{"formula": "F/Ge(100)-(2×1) with F-Ge-Ge-F dimers", "case": "etch step (*Ge)2(*GeF)GeF + HF(g) → (*Ge)2GeF2 + *GeHF (HF breaking the Ge-Ge dimer bond), computational cell spanning 1.28 nm² in the surface plane", "xc": "rev-vdW-DF2//r²SCAN+rVV10", "remark": "not checked against measurements", "E_ads of the reactant (negative if bound) [eV]": -0.50}